{"compound": "hexagonal IrCuO₂ (10-11)", "space_group": "P6₃/mmc, hexagonal", "method": "r2SCAN+U", "workfunction [eV]": 5.2}